Formula & Symmetry & Case & Functional & Remark & Result \\
\hline
Ag$_{2}$HgSiSSe$_{3}$ & Cm, monoclinic & Te$_{S}$ defect, 1 out of 4 & AM05 & doubtful: it includes the strain energy of another functional's geometry & ΔE$_{sub}$ 0.54 eV \\
Rh$_{2}$CuGe & Fm-3m, cubic & Fe$_{Rh}$ defect, 1 out of 16 & r2SCAN+rVV10 & - & spin polarisation near the Fermi level -20.19 %; total spin magnetic moment of the cell 3.039 Bohr magnetons; largest atomic spin magnetic moment 3.015 Bohr magnetons \\
CrPdAs & Pnma & (010) surface, 5.7 Å film & r2SCAN+rVV10 & - & N(E) within ~0.2 eV of E$_{F}$ 0.613 states/eV per atom; spin polarisation near the Fermi level 5.01 %; largest atomic spin magnetic moment 3.666 Bohr magnetons \\
Nb$_{2}$WMo & F-43m, cubic & (110) face, 9.0 Å thick layer & DFT (r2SCAN) & - & E$_{surf}$ 2.72 J/m^2 \\
Zn$_{5}$SSe$_{2}$Te$_{2}$ & I-4m2, tetragonal & - & hybrid DFT (HSE06) & - & lattice constant a 4.134 angstrom; cell parameter along the c axis 28.90 angstrom; mass density 5.193 g cm⁻³; average nearest-neighbour interatomic distance 2.503 angstrom; minimum atomic pair distance r$_{min}$ 2.407 angstrom \\
ScPt$_{2}$Zn & I4/mmm, tetragonal & Pt$_{Zn}$ (q = 0) defect, cell size N$_{atoms}$ = 32 & DFT (PBEsol) & - & N(E) within ~0.4 eV of E$_{F}$ 0.297 states/eV per atom \\
LaZn$_{3}$Al & I4mm, tetragonal & - & SevenNet-l3i5 (machine-learned potential) & - & E$_{f}$ -0.40 eV per atom \\
Sc$_{6}$IrO$_{12}$ & R-3, rhombohedral & - & hybrid DFT (HSE06) & doubtful: two programs disagree under PBEsol & largest atomic spin magnetic moment 1.460 Bohr magnetons \\
copper(I) tetracyanoborate & P-43m, cubic & Cl$_{C}$ defect, 1 out of 16 & hybrid DFT (HSE06) & - & calculated widest band gap in the vicinity of the Fermi level 2.858 eV; calculated ε(lowest unoccupied) − ε(highest occupied) 2.858 eV; total spin magnetic moment of the cell 1 Bohr magnetons; largest atomic spin magnetic moment 0.551 Bohr magnetons \\
CoNi$_{2}$Sn$_{4}$ & C2/m, monoclinic & (001) face, 10.0 Å thick layer & DFT (r2SCAN) & - & WF 4.17 eV \\
HfPtSi$_{2}$ & Pmn2$_{1}$, orthorhombic & (010) face, 11.4 Å thick layer & MACE-MPA-0 (machine-learned potential) & - & E$_{surf}$ 1.70 J/m^2 \\
Zr4CoP & P4/mcc & - & PBEsol+DMFT & - & largest paramagnetic-state d-shell local moment at long times 0.125 Bohr magnetons; highest instantaneous on-site magnetic moment of the d electrons 1.451 Bohr magnetons \\
Co$_{2}$AuSn$_{4}$ & R-3m, rhombohedral & Ni$_{Co}$ defect, 1 out of 8 & hybrid DFT (HSE06) & doubtful: it includes the strain energy of another functional's geometry & ΔE$_{sub}$ -1.18 eV \\
fcc cobalt & - & - & DFT-LDA & - & M$_{orb}$ for the most magnetic atomic species 0.047 Bohr magnetons \\
magnesium orthosilicate & Cmc2$_{1}$, orthorhombic & Co$_{Mg}$ defect (6-fold site), 12.5% Co-doped & DFT (PBEsol) & - & total spin magnetic moment of the cell 3 Bohr magnetons; largest atomic spin magnetic moment 2.449 Bohr magnetons \\
Be$_{2}$Zn$_{3}$Se$_{5}$ & R3m, rhombohedral & (11-20) face, 5.8 Å thick layer & vdW-DF2 & - & ionization energy 6.13 eV \\